| Crystal | Symmetry | Case | Theory | Remark | Result |
|---|---|---|---|---|---|
| P21/c HfO<sub>2</sub> with 6.25% of the cations replaced by Y, charge-balanced by O vacancies at 1.56% site concentration | - | coherent with the (111) plane of the polar phase at +1% biaxial strain, in its own most stable orientation, one SQS supercell (Hf<sub>30</sub>Y<sub>2</sub>O<sub>63</sub>) | PBEsol | not checked against measurements | shortest edge length of the pseudo-cubic unit cell 4.929 Å; middle pseudocubic lattice parameter 5.084 Å; longest edge of the pseudocubic cell 5.291 Å |
| gaseous Al(iBu) | - | name: isobutylaluminium | binary-encounter-Bethe (BEB) theory on Hartree-Fock orbitals with an ωB97M-V threshold | not checked against measurements | total electron impact ionisation cross-section at 50 eV 14.3 Å²; total electron impact ionisation cross-section at 70 eV 14.7 Å²; total electron impact ionisation cross-section at 100 eV 13.9 Å²; total electron impact ionisation cross-section at 200 eV 10.6 Å²; total electron impact ionisation cross-section at 500 eV 6.02 Å²; total electron impact ionisation cross-section at 1000 eV 3.60 Å² |
| N vacancy near the interface of pseudomorphic Al<sub>0.25</sub>Ga<sub>0.75</sub>N on GaN(0001) | - | depth 6.2 Å in GaN, interface 2 = N-polar (000-1) GaN meeting Al<sub>0.25</sub>Ga<sub>0.75</sub>N, 4 Ga nearest neighbours | r2SCAN | one site in one model; one charge is only metastable; the same calculation in HSE06 missed its lab check | ε(+3/+2) − E<sub>VBM</sub>, GaN -0.07 eV; ε(+3/+1) − E<sub>VBM</sub>, GaN -0.09 eV; ε(+2/+1) − E<sub>VBM</sub>, GaN -0.11 eV; ε(+1/0) − E<sub>VBM</sub>, GaN 2.45 eV; ε(0/-1) − E<sub>VBM</sub>, GaN 2.60 eV |
| non-crystalline In-Zn oxide of metal composition In:Zn = 1:1 | - | O atom (bonded to 3 In and 1 Zn; 3.30 Å from the defect) at an O vacancy (charge 0; the missing O was bonded to 2 In and 1 Zn; nearest metals Zn at 1.7 Å, In at 1.7 Å, In at 2.1 Å, In at 3.2 Å and In at 3.4 Å) | r2SCAN | such values missed their lab check; a learned potential made the glass | ¹⁷O quadrupole coupling constant (C_Q) 1.60 MHz; quadrupolar asymmetry 0.46 |
| Ti(CH2)Cl3 adsorbed on Si-terminated C54-TiSi2(111) | - | - | rev-vdW-DF2 | - | net adsorbate charge (Bader partitioning of the electron density) -1.07 e; ΔΦ upon adsorption (1 adsorbate per 1.36 nm²) 0.55 eV; ω<sub>max</sub> of the adsorbate (harmonic) 3014 cm^-1 |
| e + CFCl<sub>2</sub> → Cl + CFCl+ + 2e (dissociative ionization, gas phase) | - | - | CCSD(T)//ωB97X-D3(BJ) | not checked against measurements | 0 K thermochemical threshold energy 12.59 eV |
| BHN(CH<sub>3</sub>)<sub>2</sub>* → N(CH<sub>3</sub>)<sub>2</sub>* + BH* on Mo(321) | - | - | harmonic transition-state theory on optB88-vdW//rev-vdW-DF2 | the same calculation in rev-vdW-DF2 missed its lab check on barriers | log10(k<sub>1</sub>/s⁻¹), forward step, T = 200 °C 5.0; log10(k<sub>1</sub>/s⁻¹), forward step, T = 300 °C 6.6; log10(k<sub>1</sub>/s⁻¹), forward step, T = 400 °C 7.6; 300 °C reverse rate constant per site at unit coverages, log10(k/s⁻¹) 3.0 |
| the gas-phase dissociative electron attachment e⁻ + Ti(NH2)(NMe2) → Ti(NMe2) + NH2⁻ | - | - | r²SCAN-D4//ωB97X-D3(BJ) | not checked against measurements; a structure keeps a stray imaginary mode; a ground state's spin is unsure | 0 K thermochemical threshold energy 3.48 eV |
| antipolar orthorhombic (Pbca) HfO2 with Si on 6.25% of the cation sites and uncompensated vacancies on 1.56% of the O sites | - | stress-free, one quasi-random Hf30Si2O63 cell | HSE06 on r²SCAN+rVV10 geometries | not checked against measurements | energy relative to the polar orthorhombic Pca2_1 phase 7.7 meV per formula unit |
| the reaction CH2C(C)C(CH)CH2* → CH2C(C)C(C)CH2* + H* on Ru(10-15) | - | - | rev-vdW-DF2 | not checked against measurements | ΔE<sub>r</sub> (each adsorbed species calculated separately) -0.43 eV |
| rock-salt MgO with 1 Be for Mg in 16 formula units | - | (001) film at +2% biaxial strain, space group Cm, pseudocubic axes a ≤ b, single domain at 0 K and fixed strain | PBEsol | the same calculation in r2SCAN+rVV10 missed its lab check; r2SCAN+rVV10 misses the rise in permittivity seen in real (Be,Mg)O films | Tr(ε<sub>static</sub>)/3 11.5; total (electronic + ionic) out-of-plane dielectric constant 9.09; static ε<sub>r</sub> (E ∥ a) 12.7; zero-frequency dielectric constant for E ∥ b 12.7; ε<sub>c</sub>(0) 9.10 |
| monoclinic ZrO<sub>2</sub> | P2<sub>1</sub>/c, monoclinic | Au at the Zr position | r2SCAN | - | shortest Au–O separation, defect charge -1 1.96 Å; distance of the Au atom from the lattice site, charge -1 0.77 Å |
| Sr3Ge2N2 | P21/m | r2SCAN structure, axes b < a < c | HSE06 + Boltzmann transport with a constant relaxation time | the same calculation in r2SCAN missed its lab check on Hall coefficients for a constant mean free path; so anisotropic that a polycrystal's value can lie far from the mean; numerically unsure, as it hardly conducts in one direction | direction-averaged initial slope dρ_H/dB of the ordinary Hall resistivity at 295 K (negative if electron-like) 1.10 ×10⁻¹⁰ m³/C |
| β-Ga<sub>2</sub>O<sub>3</sub> | - | Li at the Ga position neighboring a H interstitial defect, charge -1, at a 4-fold site of Ga, Cs symmetry, local vibrational mode: the 2nd highest of 2, a bend or wag of H across its bond to O | r2SCAN | may lie within the host's longitudinal optical band | harmonic frequency shift on replacing the defect's ⁷Li with ⁶Li 4.2 cm^-1 |
| subsurface interstitial P under the Al-terminated γ-TiAl(110) surface | - | indices of the four-atom cell, 1.5 P atoms/nm², most stable site up to 2.15 Å deep | r²SCAN+rVV10 on rescaled rev-vdW-DF2 geometries | the same calculation in rev-vdW-DF2 missed its lab check on pure metals; the slab may have a lower magnetic state | ΔE<sub>abs</sub> for PH<sub>3</sub>(g) → P(abs) + 3/2 H<sub>2</sub>(g) (negative if exothermic) 0.38 eV; ΔE vs. P(ads) 1.83 eV |
| TiN(001)/m-HfO<sub>2</sub>(010)/TiN(001) stack with 3.7 extra O atoms per nm² | - | added O atom (bonded to 5 Ti at 2.10 to 2.24 Å; in the electrode's outer plane) at O on N's site (in the electrode's outer plane) in a stack | r²SCAN ΔSCF | atoms' shifts narrowly missed their lab check; one small model of the interface; the shift's zero is unsure by a few tenths of an eV | oxygen 1s core-electron binding energy relative to its average between 3 and 5.5 Å from the metal in defect-free monoclinic HfO<sub>2</sub>(010) -0.24 eV |
| low-density a-InGaZnO<sub>4</sub> model with ρ = 5.53 g·cm⁻³ | - | In atom (neighbours O at 2.03, 2.08, 2.18 and 2.23 Å; H at 1.94 Å; nearest metal In at 3.06 Å; 1.94 Å from the defect) at an O vacancy holding one H (charge +1; as H on metal; the missing O was bonded to 4 In; nearest metals In at 2.2 Å, In at 2.3 Å, In at 2.5 Å, In at 2.5 Å and Ga at 3.5 Å) | r2SCAN | not checked against measurements; a learned potential made the glass; without the cell's charged background, about 0.2 eV higher per unit of positive charge; with the core hole its sign may differ | In 1s binding energy shift in the initial-state approximation, relative to the In mean in the pristine film 0.64 eV; change in the atom's initial-state In 1s binding energy on introducing the defect 0.41 eV |
| SrNi<sub>2</sub>P<sub>4</sub> | Fddd, orthorhombic | r2SCAN-optimized geometry with lattice parameters a < b < c | r²SCAN with spin–orbit coupling + Boltzmann transport with a constant relaxation time | the same calculation in r2SCAN missed its lab check on Hall coefficients for a constant mean free path | ordinary R<sub>H</sub> (B ∥ a, B → 0, 295 K) 1.12 ×10⁻¹⁰ m³/C; low-field ordinary Hall constant at 295 K for a field applied along the b direction (positive if hole-like) -5.30 ×10⁻¹⁰ m³/C; ordinary part of the weak-field Hall coefficient at 295 K for H//c (R<sub>H</sub> < 0 if electron-like) 4.55 ×10⁻¹⁰ m³/C; direction-averaged initial slope dρ_H/dB of the ordinary Hall resistivity at 295 K (negative if electron-like) 0.121 ×10⁻¹⁰ m³/C |
| monoclinic HfO2 | P21/c | Fe on Hf's site, charge +1, spin 5/2, about C1 symmetry, nucleus: O with 1 Fe at 1.98 Å and 3 Hf at 2.18 to 2.46 Å, 1.98 Å from the atom with the most spin | r²SCAN on HSE06 geometries | - | ¹⁷O nuclear quadrupole coupling e²Qq/h -3.92 MHz; net unpaired spin inside the atomic Voronoi polyhedron 0.041 electrons |
| non-crystalline In-Ga oxide of metal composition In:Ga = 1:5 | - | O atom (neighbours Ga at 1.87 Å (which has 4 O), Ga at 1.93 Å (4 O), Ga at 2.01 Å (4 O); 1.69 Å from the defect) at an O vacancy (charge +2; the missing O was bonded to 3 Ga; nearest metals Ga at 1.7 Å, Ga at 2.1 Å, Ga at 2.2 Å, Ga at 2.4 Å and Ga at 3.2 Å) | r²SCAN ΔSCF | not checked against measurements; a learned potential made the glass; without the cell's charged background, about 0.2 eV higher per unit of positive charge | O 1s chemical shift in binding energy, referenced to the average of all O sites in the defect-free film 0.97 eV |
| amorphous SiO<sub>2</sub> film surface with an areal OH density of 4.1/nm² | - | HfCl4 adsorbed on a full inhibitor layer of bis(dimethylamino)dimethylsilane (bound by SiMe2(NMe2)2 + H* → SiC4H12N* + C2H7N; 2.1 per nm²), less one molecule per cell,, simulation cell cross-section 1.45 nm² | HSE06-D3(BJ)//r²SCAN+rVV10 | not checked against measurements; one patch of a glass that a learned potential made; the reference layer relaxed to a lower form; the slab has a lower form | ΔE<sub>ads</sub> for the molecularly adsorbed state (negative = stable) -1.20 eV |
| Ru/a-HfO<sub>2</sub>/Ru junction with (0001)-oriented electrodes | - | O atom (bonded to 3 Hf at 2.02 to 2.15 Å; 1.6 Å from the defect's centre; 3.1 Å into the amorphous HfO2 from the electrode's outer plane) at an O vacancy (2.2 Å into the amorphous HfO2 from the electrode's outer plane) in a stack | r2SCAN | one small model of the interface; the stack has a lower, rebuilt form; includes a wider rearrangement of the stack | O Bader charge (ground state) -1.36 e; core-hole-induced increase in on-site electron occupation for bands within about 1 eV of E<sub>F</sub> -0.01 |
| reactant complex of the gas-phase abstraction Ir(MeCp)(cod) + H → Ir(cyclo[C(CH2)CHCHCHCH])(cod) + H2 | - | doublet; cod: 1,5-cyclooctadiene | ωB97X-D3(BJ) | - | S − ΣS(free reactants) at 298 K, 1 bar -62.5 J/(mol K); total Hirshfeld charge of the reactant 1 fragment -0.02 e; total spin population on the atoms of the first reactant 0.03 |
| TiO<sub>2</sub> (rutile) | - | (110) film strained 50% of the way to the lattice of WO2, space group Imma, the ideal rutile cell's axes a ≤ b, single domain at 0 K and fixed strain | LDA | the same calculation in r2SCAN+rVV10 missed its lab check; undoped rutile TiO2 comes out much too soft | Tr(ε<sub>static</sub>)/3 105; total (electronic + ionic) out-of-plane dielectric constant 81.9; static ε<sub>r</sub> (E ∥ a) 79.4; zero-frequency dielectric constant for E ∥ b 79.4; ε<sub>c</sub>(0) 156 |
| H-passivated Si(111) slab, one H per top Si atom, with 1.7 H per square nanometre adsorbed on it | - | reaction 1/2 H2(g) → H(surface), 1.15 nm^2 surface supercell | r²SCAN+rVV10 | this method missed its lab check on metals; a rebuilt layer, which a real surface needn't reach | integral reaction energy at this coverage, averaged from zero coverage 0.29 eV |
| amorphous indium gallium zinc oxide with an atomic ratio of In:Ga:Zn = 1:2:1 | - | Zn atom (neighbours O at 1.87, 1.95 and 1.96 Å; nearest metal Ga at 2.98 Å; 1.88 Å from the defect) at an O vacancy (charge +1; the missing O was bonded to 2 Ga and 1 Zn; nearest metals Ga at 1.9 Å, Zn at 1.9 Å, Ga at 1.9 Å, Ga at 3.1 Å and Ga at 3.3 Å) | r2SCAN | not checked against measurements; a learned potential made the glass; the structure isn't a minimum in HSE06; the isotropic part lacks core polarization; this form is never the stable one in HSE06 | zinc-67 isotropic hyperfine constant 31.1 MHz; smallest-magnitude principal component of the zinc-67 hyperfine interaction 24.3 MHz; ⁶⁷Zn hyperfine coupling A<sub>yy</sub> (intermediate-magnitude principal value) 26.4 MHz; principal ⁶⁷Zn HFCC (largest in magnitude) 42.6 MHz |
| NiSi | Pnma, orthorhombic | freestanding 1.17 nm thick membrane with (010) surface orientation, made, slab of 7 atomic layers, ordered H adlayer (3.5 atoms/nm²) on the top surface, 300 K, transport along [100] | RPBE on rescaled r²SCAN geometries | not checked against measurements | ballistic conductance per unit width at E − E<sub>F</sub> = -0.2 eV 6.63 G₀/nm; ballistic conductance per unit width at E − E<sub>F</sub> = -0.1 eV 7.32 G₀/nm; ballistic conductance per unit width at E − E<sub>F</sub> = +0.1 eV 7.94 G₀/nm; ballistic conductance per unit width at E − E<sub>F</sub> = +0.2 eV 7.98 G₀/nm |
| interstitial H near the interface of Si3N4 on the polar faces of Al0.25Ga0.75N | - | 5.4 Å into the amorphous Si3N4 from interface 2, the N face, (000-1), of Al0.25Ga0.75N against Si3N4, bonded to 1 N at charge +1, bonded to 1 Si at charge -1 | TASK | one site in one model; one charge is only metastable; includes a wider rearrangement of the stack; not converged with the cell's size; the same calculation in HSE06 missed its lab check | ε(+1/0) − E<sub>VBM</sub>, Al<sub>0.25</sub>Ga<sub>0.75</sub>N 4.18 eV |
| amorphous In-Ga oxide (In:Ga = 1:2) | - | Ga atom (bonded to 5 O; to 6 O without the defect; 2.34 Å from the defect) at an O vacancy (charge 0; the missing O was bonded to 1 In and 3 Ga; nearest metals In at 1.8 Å, Ga at 1.9 Å, Ga at 2.3 Å, Ga at 2.3 Å and Ga at 3.2 Å) | LAK on r²SCAN geometries | such values missed their lab check; a learned potential made the glass | ⁷¹Ga C_Q -22.4 MHz |
| dissociation of gaseous SeO<sub>2</sub>(OH) into SeO<sub>2</sub> and OH | - | - | PBE0-D3(BJ)//ωB97X-D3(BJ) | not checked against measurements | bond cleavage energy at 0 K 1.18 eV |
| gas-phase reaction Zn(NMe2)(OH) → Zn(NMe2) + OH | - | - | PBE0-D3(BJ) | - | length of the Zn-O bond to the dissociating ligand before dissociation 1.759 Å; total WMBO to the leaving ligand 0.49; relaxed force constant of the cleaved bond, before cleavage 369 N/m; q<sub>Bader</sub>(leaving ligand) in the reactant -0.62 e; unrelaxed electronic dissociation energy 419 kJ/mol |
| F + V system (two neutral atoms in free space) | - | lowest-energy state found, with respect to the isolated atoms | scalar-relativistic LDA | not checked against measurements | V(r = 0.9 Å) 43.55 eV; V(r = 1 Å) 24.31 eV; V(r = 1.1 Å) 11.85 eV; V(r = 1.2 Å) 3.865 eV; V(r = 1.3 Å) -1.025 eV; V(r = 1.4 Å) -3.886 eV |